DFT results

Compound  Symmetry  System  Method  Remark  Result  experiment
HgTe  P3221  -  HSE  -  calculated direct gap E_g,dir 1.210 eV  HgTe (zincblende, F-43m): band gap 0.0 eV (298 K, zero-gap, direct)
MoTaW₂  P4/mmm  -  SevenNet-0 (machine-learned potential)  -  C44 50.42 GPa; Poisson's ratio (Voigt–Reuss–Hill average) 0.417; polycrystalline longitudinal elastic wave velocity v_l 4.625 km s⁻¹; shear sound speed (polycrystalline) 1.742 km s⁻¹; Debye characteristic temperature from elastic data 231.2 K  -
BeIBr  Ima2  -  PBE+D3(BJ)  -  lowest zone-center optical phonon frequency (negative if imaginary) 37.77 cm-1; orientationally averaged electronic relative permittivity ε_r,∞ 3.474; directionally averaged long-wavelength refractive index 1.864  -
Ge₂Si  Imm2  -  GGA-PBE  -  mean atomic volume 22.7 Å³/atom  -
ZrAl₂  Fd3̄m  -  GGA-PBEsol  without LO-TO splitting  highest Γ-point phonon frequency 482 cm-1  -
AuCuO₄  Amm2  at 4 GPa  PBE+D3(BJ)  doubtful  a-axis length 4.404 Å; unit-cell parameter b 2.992 Å; ⟨d_NN⟩ 1.977 Å; minimum first-shell distance around Au 2.026 Å; longest Au–neighbour distance in the first coordination sphere 2.028 Å; dilatation ΔV/V -5.209 %  -
Ti₃Pd₃GeSi₂  P6̄2m  -2.4% biaxial strain in the (0001) plane  PET-OMat-S (machine-learned potential)  -  mean atomic volume 15.1 Å³/atom  -
BaMnAsCl  Cm  -  rev-vdW-DF2  -  a-axis length 7.451 Å; unit-cell parameter b 4.398 Å; cell length c 7.048 Å; mass per unit volume 4.351 g/cc; ⟨d_NN⟩ 2.655 Å; β angle of the conventional unit cell 90.32 °  -
2H-WSSe  P6₃mc  +2% biaxial strain in the (0001) plane  rev-vdW-DF2  -  mean atomic volume 19.8 Å³/atom  -
Ba₂ZrTiS₆  P3̄m1  -2.4% biaxial strain in the (11-20) plane  PET-OMat-S (machine-learned potential)  -  strain energy E_s 7.184 meV per atom; average in-plane stress (tensile positive) -1.993 GPa  -
Sr2ZrTiO6  Fm-3m  -  rSCAN  -  calculated direct gap E_g,dir 2.892 eV  -
IrAgGa₆  P6̄m2  at 6 GPa  GGA-PBEsol  -  N(E) within ~0.2 eV of E_F 0.382 states/eV per atom  -
RuCo₂Si₃  P4/mmm  -  PET-OMat-S (machine-learned potential)  -  mean atomic volume 11.5 Å³/atom  -
LaPt2Si  R-3m  -  r2SCAN+rVV10  -  N(E) within ~0.2 eV of E_F 0.416 states/eV per atom; avg. Fermi velocity v_F 6.585 10⁵ m/s  -
LuTaO₄  R3̄m  -  GGA-PBE  -  ΔE_f -3.08 eV/atom  -
LaInGe  P6̄m2  -  PET-OMat-S (machine-learned potential)  without LO-TO splitting  highest Γ-point phonon frequency 201 cm-1  -